{"formula": "amorphous SiO2 with 4.1 OH per nm²", "case": "bis(ethylcyclopentadienyl)ruthenium adsorbed on a full inhibitor layer of 1,2,4-triazole (bound by triazole + OH* → C2H2N3* + H2O; 3.4 per nm²), 1.45 nm² cell", "xc": "HSE06-D3(BJ)//r²SCAN+rVV10", "remark": "not checked against measurements; one patch of a glass that a learned potential made; the slab has a lower form", "molecular adsorption energy (negative if bound) [eV]": -0.83}
{"formula": "NH2/NH-terminated amorphous Si3N4 (4.3 NH2/nm², 4.3 NH/nm²)", "case": "(cyclopentadienyl)tris(dimethylamido)hafnium adsorbed on a full inhibitor layer of methanesulfonic acid (bound by MeSO3H + NH2* → CH3SO3* + NH3; 3.4 per nm²), less one molecule per cell,, 1.16 nm² cell", "xc": "r²SCAN+rVV10", "remark": "not checked against measurements; one patch of a glass that a learned potential made; the slab has a lower form", "molecular adsorption energy (negative if bound) [eV]": -0.96}
{"formula": "bare Ru(0001) surface", "case": "MoO2Cl2 adsorbed on a full inhibitor layer of trimethoxy(propyl)silane (bound by Si(nPr)(OMe)3 → SiC6H15O3* + ½ H2; 1.9 per nm²), 1.57 nm² cell", "xc": "optB88-vdW//r²SCAN+rVV10", "remark": "not checked against measurements; it binds more strongly between the inhibitors; the adsorbed precursor is ionized, so this holds only at about one per cell", "molecular adsorption energy (negative if bound) [eV]": -1.02}
{"formula": "a-Al2O3 (7.2 OH/nm²)", "case": "dichlorodimethylsilane adsorbed, 1.11 nm² cell", "xc": "r²SCAN+rVV10", "remark": "not checked against measurements; one patch of a glass that a learned potential made; the slab has a lower form", "molecular adsorption energy (negative if bound) [eV]": -0.94}
{"formula": "bare W(110) surface", "case": "(cyclopentadienyl)tris(dimethylamido)hafnium adsorbed on a full inhibitor layer of trimethoxy(propyl)silane (bound by Si(nPr)(OMe)3 → SiC5H13O2* + CH2O* + ½ H2; 2.0 per nm²), less one molecule per cell,, 1.48 nm² cell", "xc": "r²SCAN+rVV10", "remark": "not checked against measurements; the reference layer relaxed to a lower form", "molecular adsorption energy (negative if bound) [eV]": -1.85}
{"formula": "pristine TiN(100)", "case": "RuO4 adsorbed on a full inhibitor layer of CF3COOH (bound by CF3COOH → C2O2F3* + ½ H2; 5.6 per nm²), 1.78 nm² cell", "xc": "optB88-vdW//r²SCAN+rVV10", "remark": "not checked against measurements; its electronic state is in doubt", "molecular adsorption energy (negative if bound) [eV]": -0.31}